zinc-blende ZnS (F-43m), Sb on Zn's site by HSE06 → d_min(Sb–S), q = 0 2.56 Å, antimony displacement from the lattice site in the 0 charge state 0.79 Å, d_min(Sb–S), q = -1 2.59 Å, antimony displacement from the lattice site in the -1 charge state 0.93 Å